Computed values

[DFT-PBEsol] LaCaAsS [No. 160]: me* = 0.29 mₑ
[DFT-r2SCAN] Al3ZnY2 [No. 156], fixed Y2ZnGa3 cell: mean nearest-neighbor separation = 2.690 angstrom, average distance from the Al site to its 3 nearest neighbors = 2.511 angstrom